First-principles data

We ran r2SCANh on Ga15InAs12P4 (R3m, no. 160) and found that its mean atomic volume is 22.3 A^3/atom.

When calcium lead zinc oxide (Ca7PbZn24O32) (P1, no. 1) is calculated with B3LYP, the magnetic moment is 0.00 μB per atom.